{"formula": "one Cl atom on free-standing monolayer h-BN with a four-atom hole (one N and its three neighbours) whose 6 rim atoms each carry one H", "case": "at the transition state for passing through", "xc": "r2SCAN+rVV10", "remark": "within the noise", "guest-only harmonic frequency, 3rd highest mode (sheet fixed, imaginary shown negative) [cm⁻¹]": -85}